First-principles data

## slab model of the orthorhombic Pca21 HfO$_{2}$ (101) surface (free-standing, 8 cation layers), polarization along c, per 36 Å² cell: 2 H$_{2}$O on each side, 1 H⁺ removed from the positive side and added to the negative side
r²SCAN+rVV10 results
remark: not checked against measurements
percentage change from bulk in the separation of cation layers 7 and 8 (labelled from the positively polarised face): -2.5 %

## slab model of the orthorhombic Pca21 Hf$_{0.5}$Zr$_{0.5}$O$_{2}$ (101) surface (free-standing, 8 cation layers), 1 H$_{2}$O adsorbed per side and 1 H⁺ moved to the negative side from the positive side for every 37 Å², alternately stacked Hf and Zr planes, polar direction parallel to c
r²SCAN+rVV10 results
remark: not checked against measurements
percentage change from bulk in the separation of cation layers 7 and 8 (labelled from the positively polarised face): -4.6 %

## slab model of the orthorhombic Pca21 ZrO$_{2}$ (101) surface (free-standing, 8 cation layers), polar c axis, 1 O replaced by 2 Cl apiece on each surface per 37 Å² cell, faces labeled by the as-cut polarization
r²SCAN+rVV10 results
remark: not checked against measurements; the film left that phase as it relaxed, and what it became depends on the search
percentage change from bulk in the separation of cation layers 7 and 8 (labelled from the positively polarised face): -16.0 %